Calculated properties

* monoclinic Hg$_2$P$_2$Se$_6$ (C2/c, #15): r2SCAN meta-GGA E$_f$ -0.19 eV/atom
* tetragonal AgZr$_2$H$_2$ (I4/mmm, #139): rev-vdW-DF2 E$_f$ -0.34 eV/atom
* rhombohedral Mn$_2$NiGeO$_6$ (R3, #146): r2SCAN+rVV10 density ρ 5.77 g/cm^3, E$_{compound}$ − E$_{competing}$ phases 24 meV per atom
* orthorhombic HgAg$_2$SiTe$_4$ (Pmn2$_1$, #31): r2SCAN+rVV10 E$_f$ -0.10 eV/atom
* SiH2Cl2 (Cmc21): r2SCAN+D4 volume per atom 22.3 Å3/atom
* tetragonal PtIrGd (P4$_1$22, #91): r2SCAN meta-GGA volume per atom 18.4 Å3/atom
* monoclinic Bi$_2$Ir (P2$_1$/c, #14): r2SCAN meta-GGA volume per atom 25.6 Å3/atom
* tetragonal Ga$_2$Fe$_3$Ge$_3$ (P-4n2, #118): HSE06 hybrid DFT calculated direct gap E$_g$^dir 0.36 eV
* rhombohedral HfPbBa$_2$O$_6$ (R-3, #148): the Bethe-Salpeter equation (on r2SCAN's bands) BSE binding energy of the lowest singlet exciton 0.332 eV, energy of the first non-dark singlet exciton relative to the lowest singlet 332 meV
* tetragonal ReCuO$_4$ (I-42m, #121): r2SCAN meta-GGA volume per atom 13.9 Å3/atom
* cubic PbInTi$_6$ (Fm-3m, #225): r2SCAN meta-GGA E$_f$ -0.16 eV/atom
* monoclinic Ti$_2$Cs$_2$Sb$_2$O (C2/m, #12): r2SCAN meta-GGA (remark: the magnetic order is undecided) maximum local magnetic moment 0.59 μ_B, spontaneous magnetization 0.10 T, magnitude of the spin polarization at the Fermi level 100 %, energy by which FM order is favored over the best competing order 1 meV per magnetic atom